{"formula": "rhombohedral Bi3Pd2Ba", "sg": "R-3m", "case": "neutral N interstitial, 24-atom cell", "xc": "DFT-PBEsol", "density of states within about 0.4 eV of the Fermi level [states/eV per atom]": 0.460}
{"formula": "(11-20)-oriented rhombohedral ordered In0.8Ga0.2As surface", "sg": "R3m", "case": "6.4 Å film", "xc": "DFT-PBEsol", "electron affinity [eV]": 4.60}
{"formula": "(001)-oriented orthorhombic ScGe surface", "sg": "Pnma", "case": "5.4 Å film", "xc": "DFT-HSE06", "remark": "doubtful: it includes the strain energy of another functional's geometry", "surface energy [J/m2]": 1.65}
{"formula": "triclinic KCN6O2", "sg": "P-1", "xc": "DFT-PBEsol", "elastic Debye temperature [K]": 264.9}
{"formula": "V2GaC", "sg": "P63/mmc", "case": "Y substituting for V, 25% Y", "xc": "DFT-HSE06", "remark": "doubtful: the average over energy may be far from the value at the Fermi level itself, and can even change the other way", "density of states within about 0.4 eV of the Fermi level [states/eV per atom]": 0.395}
{"formula": "(110)-oriented tetragonal Ni4Pt surface", "sg": "I4/m", "case": "4.0 Å film", "xc": "HISS", "density of states within about 0.2 eV of the Fermi level [states/eV per atom]": 0.296, "spin polarisation near the Fermi level [%]": -19.52, "largest spin moment on one atom [μB]": 1.012}
{"formula": "tetragonal PtCs2F4Cl2", "sg": "I4/mmm", "xc": "DFT-PBEsol", "static permittivity": 6.8}
{"formula": "Cs3MnI5", "sg": "I4/mcm", "xc": "r2SCAN+rVV10", "largest spin moment on one atom [μB]": 4.519}
{"formula": "(100)-oriented tetragonal AuScBa surface", "sg": "P4/nmm", "case": "12.0 Å film", "xc": "HSE12s+SOC", "work function [eV]": 2.49}
{"formula": "orthorhombic Ni2Pt3CoFe2", "sg": "Pmmm", "case": "neutral Ni vacancy (next to 4 Co, 4 Fe and 4 Pt), 32-atom cell, from the pure elements", "xc": "MACE-MPA-0 (machine-learned potential)", "defect formation energy [eV]": 1.70}
{"formula": "orthorhombic Al3Pt5", "sg": "Pbam", "case": "Pt-site Au (next to 5 Al and 7 Pt), 1 in 20", "xc": "r2SCAN+rVV10", "density of states within about 0.4 eV of the Fermi level [states/eV per atom]": 0.295}
{"formula": "hexagonal Rh3Ti", "sg": "P63/mmc", "case": "Rh-site Au, 1 in 18", "xc": "MACE-MPA-0 (machine-learned potential)", "substitution energy [eV]": 0.58}
{"formula": "α-Li2O", "case": "Li-site Sb, 1 in 16", "xc": "DFT-r2SCAN", "substitution energy [eV]": 6.25}
{"formula": "(001)-oriented tetragonal NiIr2O6 surface", "sg": "P42/mnm", "case": "18.5 Å film", "xc": "DFT (LDA)", "net moment [μB/atom]": 0.19}
{"formula": "K2MnCl4Br2", "sg": "I4/mmm", "xc": "vdW-DF-C09", "largest spin moment on one atom [μB]": 2.945}
{"formula": "cubic antiperovskite SnBa3O", "case": "O-site Cl, 1 in 8", "xc": "DFT-PBEsol", "remark": "doubtful", "net spin moment of the cell [μB]": 0.384, "largest spin moment on one atom [μB]": 0.006}
{"formula": "LaSc2Ga2", "sg": "I4/mmm", "case": "(100) surface, 8.8 Å film", "xc": "DFT-HSE06", "work function [eV]": 3.04}
{"formula": "BaSrMg10Ni4", "sg": "C2/m", "xc": "DFT-r2SCAN", "density [g/cm³]": 3.310, "mean distance to the nearest neighbour [Å]": 2.717, "lattice constant a [Å]": 9.093, "lattice constant b [Å]": 10.30, "lattice constant c [Å]": 8.512, "β of the conventional cell [°]": 117.8}
{"formula": "(10-10)-oriented hexagonal RhScAs surface", "sg": "P-62m", "case": "17.0 Å film", "xc": "DFT-r2SCAN", "density of states within about 0.2 eV of the Fermi level [states/eV per atom]": 0.649}
{"formula": "monoclinic ReTl2Br6", "sg": "C2/m", "case": "two-dimensional structure, 1 layer", "xc": "DFT (LDA)", "remark": "not the ground state", "net moment [μB/atom]": 0.33}
{"formula": "A15 AlMo3", "sg": "Pm-3n", "case": "Mo-site Re, 1 in 24", "xc": "DFT-PBEsol", "density of states within about 0.4 eV of the Fermi level [states/eV per atom]": 0.453}
{"formula": "monoclinic Ga2Se3S2", "sg": "Cm", "xc": "DFT-r2SCAN", "energy of formation [eV/atom]": -0.48}
{"formula": "K2TlBr3", "sg": "Immm", "case": "(001) surface, 20.9 Å film", "xc": "HSE12", "calculated smallest direct gap [eV]": 4.787}
{"formula": "trigonal Ag3NaK2C6N6", "sg": "P-31m", "case": "neutral N vacancy, 36-atom cell", "xc": "DD-RSH-CAM", "net spin moment of the cell [μB]": 3}